First-principles data

r²SCAN gives La3Ga in P6_3/mmc, #194 a ΔHf of -0.3 eV atom⁻¹.

HSE06 predicts that Rb2LuAuBr6 in I4/mmm, #139 has a calculated lowest direct bandgap of 3.36 eV.